DFT-r2SCAN gives Mg8AgBe7Si16P32 (I-4) a volume per atom of 19.0 Å3/atom.